{"formula": "Σ25(710)[001] symmetric tilt GB in bcc Mo", "xc": "r2SCAN", "remark": "not checked against measurements", "ideal work of separation [J/m2]": 5.18}
{"formula": "bare, unpassivated (-111) surface of the monoclinic polymorph of HfO2", "case": "surface Hf atom (bonded to 6 O, and to O of the adsorbate; 1.3 Å below the adsorbate-free surface's top heavy atom; one of 2 alike) beside reacted HCOOH (split into CHO2 (on Hf) and H (on O)), coverage 0.76 per nm²", "xc": "r2SCAN ΔSCF on r2SCAN+rVV10 geometries", "remark": "its lab check passed, but had no case like this; its calibration, in a metal, may not carry over; other products may be lower; less sure for a transition metal in a compound", "Hf 4f7/2 core-level binding energy (CLBE, from the surface's pre-adsorption vacuum level, aligned to one measured peak) [eV]": 21.67}
{"formula": "amorphous Al2O3 between Mo(110) electrodes with 6.2 more O per nm²", "case": "Mo atom (bonded to 3 O at 2.21 to 2.30 Å and 7 Mo at 2.60 to 3.25 Å; in the electrode's outer plane) in a stack", "xc": "LAK ΔSCF on r2SCAN geometries", "remark": "atoms' shifts narrowly missed their lab check; one small model of the interface; the stack has a lower, rebuilt form", "Mo 3d5/2 binding energy relative to the Fermi level, calibrated to one measured line [eV]": 228.31, "relative Mo 3d binding energy (mean line inside the electrode set to zero) [eV]": 0.19}
{"formula": "bond scission in CH2N* yielding CH2* + N* on Si-terminated TiSi(210) (axes chosen so that b < c < a)", "xc": "r2SCAN+rVV10//rev-vdW-DF2", "remark": "not checked against measurements", "ΔE_rxn (species adsorbed separately) [eV]": -0.46}
{"formula": "gaseous Mo(CH3O)Cl3", "xc": "ωB97M-V//ωB97X-D3(BJ)", "remark": "the singlet is spin-contaminated, so the true gap may be twice this", "ΔE(triplet → singlet) [kJ/mol]": 34.9}
{"formula": "Si(100)-(2×1):Cl with Cl–Si–Si–Cl dimers", "case": "Br atom (in Br3Hf; bonded to Hf; one of 3 alike) of reacted HfBr4 (split into Br3ClHf (with Cl from the slab, with no bond to the surface) and Br (on Si)), coverage 0.85 per nm²", "xc": "HSE06 ΔSCF on r2SCAN+rVV10 geometries", "remark": "its lab check passed, but had no case like this; other products may be lower", "Br 3d5/2 core-level binding energy (CLBE, from the surface's pre-adsorption vacuum level, aligned to one measured peak) [eV]": 75.33}
{"formula": "aqueous-phase reaction of HF with Si(OH)F2-SiH3 (Si cluster model) that breaks the Si-Si bond", "case": "3 further explicit waters, etchant at 1 mol/L, associative path", "xc": "ωB97M-V/SMD//B3LYP-D4", "remark": "this method missed its lab check", "maximum Gibbs energy rise from the reactants or any minimum to a later transition state at 25 °C [kJ/mol]": 96.4, "log10 of the Eyring rate constant per bond (s⁻¹) at 25 °C and 1 M etchant": -4.1, "per-bond log_10(k_TST/L mol⁻¹ s⁻¹) at 25 °C in the dilute limit": -4.1}
{"formula": "reaction Ru(EtCp)(dmpd)* + O* → Ru(dmpd)* + cyclo[C(CH2CH3)(O)CHCHCHCH]* on Ru(0001)", "case": "dmpd: 2,4-dimethylpentadienyl", "xc": "harmonic transition-state theory on r2SCAN+rVV10//rev-vdW-DF2", "remark": "the same calculation in rev-vdW-DF2 missed its lab check on barriers; an adsorbed state has a lower form, perhaps behind a barrier; a lower path, on which other bonds change too, may exist; a lower minimum lies just before the saddle; only an estimate, as no saddle converged", "log10 of the forward rate constant in site⁻¹ s⁻¹ at 200 °C and unit coverages": -13.2, "log10 of the forward rate constant in site⁻¹ s⁻¹ at 300 °C and unit coverages": -8.4, "log10 of the forward rate constant in site⁻¹ s⁻¹ at 400 °C and unit coverages": -5.1}
{"formula": "SiN adsorbed on RhSi(011) (MnP type, b < a < c setting) with Si termination", "xc": "rev-vdW-DF2", "q_Bader(ads) [e]": -0.65, "Δφ on adsorption at 1.58 nm² per adsorbate [eV]": 0.07, "maximum harmonic vibrational wavenumber of the adsorbate [cm⁻¹]": 815}
{"formula": "amorphous In-Ga oxide (In:Ga = 1:2)", "case": "O atom (neighbours Ga at 1.81 Å (which has 4 O), In at 2.05 Å (6 O), In at 2.09 Å (3 O); 3.72 Å from the defect) at an O vacancy holding one H (charge 0; as H on metal; the missing O was bonded to 2 In and 1 Ga; nearest metals Ga at 1.8 Å, In at 2.2 Å, In at 2.3 Å, Ga at 3.0 Å and Ga at 3.4 Å)", "xc": "r2SCAN", "remark": "a learned potential made the glass; this form is never the stable one in HSE06", "spin-up minus spin-down s-electron count in the atomic PAW sphere [electrons]": 0.008, "on-site p spin magnetisation within the PAW radius [electrons]": 0.069}
{"formula": "Si–Si bond rupture in aqueous medium with OH⁻ as the etching species (silicon represented by the cluster Si(SiH3)3–SiH3)", "case": "3 further explicit waters, etchant at 1 mol/L, an alternative to the lowest path found, associative path", "xc": "ωB97M-V/SMD//B3LYP-D4", "remark": "this method missed its lab check", "maximum Gibbs energy rise from the reactants or any minimum to a later transition state at 25 °C [kJ/mol]": 70.4}
{"formula": "gas-phase electron-impact dissociative ionization MgS + e⁻ → Mg⁺ + S + 2e⁻", "xc": "ωB97M-V//ωB97X-D3(BJ)", "remark": "not checked against measurements", "0 K thermochemical threshold energy [eV]": 9.66}